## (001)-oriented silicon surface with 1 P and 1 H as extra atoms (structure no. 467908)
DFT (r2SCAN) results
E_rel (start = 0): -2.39 eV